## an O vacancy with added 2 H near the interface of amorphous Al2O3 on amorphous In3GaZn2O8, 0.4 Å into the amorphous Al2O3 from interface 1
HISS results
remark: one site in one model; a metastable level in HSE06; the passivant doesn't stay bonded at the defect; the same calculation in HSE06 missed its lab check
E$_t$ − E$_v$ (+3/+2), a-In$_3$GaZn$_2$O$_8$: 1.08 eV

## Ru(0001) (clean surface), N atom (in C10H24N3W; bonded to 2 C and W) of reacted W(NtBu)2(NMe2)2 (split into C10H24N3W (on Ru) and C2H6N (on Ru)), coverage 0.63 per nm²
PBEsol ΔSCF on r2SCAN+rVV10 geometries results
remark: not checked against measurements; other products may be lower
core-level N 1s binding-energy shift (relative to N bonded to 2 C and W in gaseous W(NtBu)2(NMe2)2, after adding the adsorbate-free surface's work function): 0.02 eV